Simulation summary

r2SCAN+rVV10//rev-vdW-DF2 run on surface reaction CH3N(ads) → CH3(ads) + N(ads) on ScSi(010) with mixed Sc/Si termination (c < a < b) (remark: not checked against measurements) finished: ΔE of reaction with adsorbates at infinite separation = -0.51 eV
r2SCAN+rVV10//rev-vdW-DF2 run on surface reaction Hf(NH3)I3_ads → HfI3_ads + NH3_ads at the Hf/N-terminated (100) surface of HfN (remark: this method puts whole depositions too far uphill) finished: ΔE of reaction with adsorbates at infinite separation = -0.05 eV